Computed values

Formula, Space group, System, Method, Remark, Ballistic Landauer conductance per width [G₀/nm], Ballistic conductance normalised to cross-sectional area [×10¹⁵ S/m²], (G_bal/A)/(G_bal/A)_bulk, "Conductivity ratio σ/σ_bulk assuming equal, constant relaxation times"
trimolybdenum silicide, Pm-3n, "unsupported (100) film with a thickness of 1.16 nm, made, 9 atomic layers, both faces Mo/Si-terminated, 300 K, current along the more conductive in-plane <100> axis", r2SCAN, not checked against measurements, 12.4, 0.825, 0.999, 0.839